RPBE gives IrSn₄(110) in Ccce, #68 (8.5 Å thin film) a work function of 4.02 eV.
PBE predicts that a slab model of the (010) surface of FeNiB₂ (film thickness ~9 Å, plane indexed on the ordered lattice, Co replacing the outermost Fe atoms) has a work function of 5.11 eV.
LDA gives WTiO₄(010) in Cmmm, #65 (3.5 Å thin film) a work function of 5.05 eV.
PBE gives Ti₂ReRu(110) in Fm3̄m, #225 (8.8 Å thin film) a work function of 4.58 eV.
PBE gives CsCl-type FeAl(110) (6.0 Å thin film) a work function of 4.54 eV.
r2SCAN gives a phosphorus-on-selenium substitution in a sheet of HfSeTe (biaxial strain ε∥ = +2.4%, P doping level 25%) a work function of 5.87 eV.
PBEsol gives α-NaCoO₂(112̄0) (4.3 Å thin film) a work function of 3.42 eV.
r2SCAN+rVV10 gives the (11-20) surface of PtNi2CuAl6 in P3m1 (8.2 Å film) a work function of 4.86 eV.
PBEsol predicts that YNiSi₃(100) in Cmmm, #65 (7.8 Å thin film) has a work function of 4.31 eV.
PBE gives anti-rutile Ti₂N(100) (5.0 Å thin film) a work function of 3.34 eV.
PBEsol predicts that NaTl-type LiCd(111) in Fd3̄m, #227 (15.5 Å thin film) has a work function of 3.14 eV.
r2SCAN predicts that Ti₃Ag(111) in Pm3̄m, #221 (7.0 Å thin film) has a work function of 4.27 eV.
r2SCAN predicts that CoNiSi₄(110) in I4₁/amd, #141 (7.6 Å thin film) has a work function of 5.08 eV.
PBE gives Nb₄V₂C₃N₃(100) in C2/m, #12 (9.1 Å thin film) a work function of 3.86 eV.
PBE predicts that B1 ScP(001) (8.0 Å thin film) has a work function of 4.17 eV.
PW91 predicts that the (001) surface of rock-salt NbC in Fm-3m (4.5 Å film) has a work function of 3.38 eV. As measured, NbC (Fm-3m) has a work function of 4.02 eV (298 K).
r2SCAN gives LaPd₂Ge₂(100) in I4/mmm, #139 (4.4 Å thin film) a work function of 4.08 eV.
vdW-DF-cx gives FeB₂(100) in Pnma, #62 (11.9 Å thin film) a work function of 5.37 eV.
PBE gives C54-TiSi₂(001) (6.4 Å thin film) a work function of 3.78 eV. As measured, TiSi2 (Fddd) has a work function of 4 eV.
r2SCAN+rVV10 predicts that NiRu(110) in P4/mmm, #123 (5.4 Å thin film) has a work function of 4.87 eV.
r2SCAN+SOC predicts that a (0001) film of TaSi2 (about 11 Å thick, with Ti for the outermost Ta) has a work function of 3.92 eV.
PBE gives MnP-type NiSi(001) in Pnma, #62 (8.3 Å thin film) a work function of 4.40 eV. In the lab, NiSi (Pnma) shows a work function of 4.84 eV.
revPBE gives HfVO₄(010) in Cmmm, #65 (13.3 Å thin film) a work function of 5.01 eV.
LDA gives the (100) surface of TaNbP2 in Imm2 (6.6 Å film) a work function of 4.90 eV.